First-principles data

## hydroxylated hexagonal La2O3(0001), with 10.0 OH per nm², C atom (in C2H3O2; bonded to 3 H and C) of the adsorbed product of the step OH* + AcOH → OAc* + H2O, coverage 0.83 per nm²
r2SCAN ΔSCF on r2SCAN+rVV10 geometries results
remark: not checked against measurements; one of several forms of this termination; the surface is metastable, as it has a lower form; the product may have lower forms; a little less sure, as it converged slowly
C 1s core-electron binding energy shift (ΔCEBE) relative to C bound to 3 H and C in an isolated AcOH molecule: -1.82 eV
core-hole screening contribution to the C 1s binding energy shift with respect to C bound to 3 H and another C in gaseous AcOH: -1.22 eV